Computed values

Calculations on the (101) face of tetragonal Co14Ni (P42/mnm, tetragonal) with r2SCAN yield a surface energy of 2.4 J/m².

With r2SCAN, we obtain for a Cu interstitial defect (Cu_{i}) in rhombohedral Ba4HfO6 (R-3c, rhombohedral) a binding energy of one added Cu atom of -3.18 eV, a volume that one added Cu atom takes up of 19.1 Å³ and a change of the cell's net moment with one Cu atom added of 1 μB.

Calculations on the (10-14) face of rhombohedral YMgCu10 (R3m, rhombohedral) with r2SCAN yield a surface energy of 1.5 J/m².

With HSE06, we obtain for monoclinic Ag2HgGeSe2S2 (C2, monoclinic) a computed band gap of 0.9 eV.

Calculations on tetragonal Ca2CoGe2O7 (P-421m, tetragonal) with HSE06 yield a computed band gap of 3.4 eV.

Calculations on SrMg3Zn12Se16 (I-4m2) with r2SCANh yield a computed band gap with spin-orbit coupling of 2.50 eV, a density of 4.72 g/cm³ and an energy above competing phases of 60 meV/atom.

Calculations on cubic Li2PdSn (F-43m, cubic) with r2SCAN yield a volume of 16 Å³ per atom.

Calculations on rhombohedral perovskite LaCuO3 with r2SCAN yield a bulk modulus of 175 GPa.

Calculations on tetragonal LiAlGeTe4 (I-4, tetragonal) with r2SCAN+rVV10 yield a bulk modulus of 26 GPa.

With vdW-DF3-opt2, we obtain for GeAs4Te7 (P-3m1) a volume of 28 Å³ per atom.

With r2SCAN, we obtain for orthorhombic AgCdAsO4 (Fdd2, orthorhombic) a density of 6.25 g/cm³, an energy above competing phases of -13 meV/atom and a cohesive energy of 3.78 eV/atom.

With HSE06, as a correction to r2SCAN, we obtain for the (100) face of perovskite YGaO3 (remark: about 0.7 eV less on a face of like energy) an electron affinity by HSE06 of 1.91 eV and an ionisation energy by HSE06 at the most stable face of 7.74 eV.

With r2SCAN, we obtain for NaCdVO4 (Cmcm) a density of 4.44 g/cm³, an energy above competing phases of -35 meV/atom and a cohesive energy of 4.80 eV/atom.

Calculations on monoclinic Rb4OsO4 (C2/m, monoclinic) with r2SCAN yield a density of 5.11 g/cm³, an energy above competing phases of -49 meV/atom and a cohesive energy of 3.91 eV/atom.

With r2SCAN+rVV10, we obtain for trigonal Zr6N (P-31m, trigonal) (face: (0 0 1)) a surface energy of the lowest termination of (001) of 2.00 J/m² and a work function of the lowest termination of (001) of 4.32 eV.

Calculations on the (001) face of orthorhombic Mg4NiPb (Immm, orthorhombic) (nonmagnetic calculation) with r2SCAN yield a surface energy of 0.5 J/m².

With r2SCAN+rVV10, we obtain for monoclinic Li2ZnGeO4 (Pc, monoclinic) a depth of the self-trapped hole's level of 1.22 eV and a hole self-trapping energy of 0.45 eV.

Calculations on monoclinic Mg5VO6 (C2/m, monoclinic) with r2SCAN+U yield a density of 3.93 g/cm³ and an energy above competing phases of 10 meV/atom.

Calculations on Hf3Zn3N (Fd-3m) with r2SCAN yield an energy of the cheapest swap of two unlike atoms of 3.14 eV.

Calculations on ZrMoN2 (P63/mmc) with r2SCAN yield a formation energy of -1.0 eV per atom.

With r2SCAN, we obtain for RbNa2BN2 (I4/mmm) an elongation of the equilibrium shape of 1.54, a flatness of the equilibrium shape of 1, a share of the equilibrium shape on its main form of face of 87 %, a mean surface energy of the equilibrium shape of 0.55 J/m², a formation energy of a 5 nm particle of -0.586 eV per atom and a sphericity of the equilibrium shape of 0.858.

Calculations on orthorhombic CuHg2InSe4 (Pmn21, orthorhombic) with r2SCAN yield a magnetic moment of 0.0 μB per atom.

With HSE06, we obtain for tetragonal MgSnN2 (I41/amd, tetragonal) a formation energy of -0.3 eV per atom.

With r2SCAN, we obtain for the (110) face of orthorhombic ZrMoMn (Cmcm, orthorhombic) (remark: on (110), N next to Mn and Zr, H to Mn) a barrier to splitting adsorbed NH3 in r2SCAN of 1.15 eV and a transition-state energy for splitting NH3 in r2SCAN of -0.027 eV.

Calculations on monoclinic BaTi(PO4)2 (C2/m, monoclinic) with r2SCAN yield a shear modulus of 46 GPa and a Young's modulus of 113 GPa.

With r2SCAN, we obtain for orthorhombic perovskite CaZrS3 a density of 3.39 g/cm³, an energy above competing phases of 29 meV/atom and a cohesive energy of 5.36 eV/atom.

With r2SCAN+U+rVV10, we obtain for Pb2Mn3O8 (C2/m) a barrier to sliding of 18.44 meV/Å² and a barrier to sliding, at the harder gap if there are two of 18.44 meV/Å².

Calculations on the (101) surface of MgIrSi (Pnma) with r2SCAN yield a surface energy of 1.4 J/m².

Calculations on orthorhombic HfSnO4 (Cmmm, orthorhombic) with r2SCAN (remark: without LO-TO splitting) yield a highest zone-center phonon of 778 cm⁻¹.

Calculations on Ba2TeF2 (I4/mmm) with r2SCAN+rVV10 yield a surface energy of the lowest termination of (001) of 0.752 J/m².

Calculations on the (131) face of orthorhombic MnFeB3 (Cmcm, orthorhombic) with r2SCAN yield a surface energy of 1.9 J/m².

With r2SCAN, we obtain for rhombohedral AgSn2P (R-3m, rhombohedral) a shear modulus of 33 GPa and a Young's modulus of 84 GPa.